Computed values

Task: estimate the r2SCAN+rVV10 result for a surface O atom (bonded to 2 Zr, and to Si of the adsorbate; 0.1 Å above the adsorbate-free surface's top heavy atom) beside reacted SiMe3F (split into C3H9Si (on O) and F (on Zr)) on bare monoclinic ZrO2(-111) (coverage 0.75 per nm²) (remark: other products may be lower).
Answer: shortest bond length O-Zr 2.16 Å, longest bond length O-Zr 2.20 Å and bond length O-Si (to the adsorbate) 1.66 Å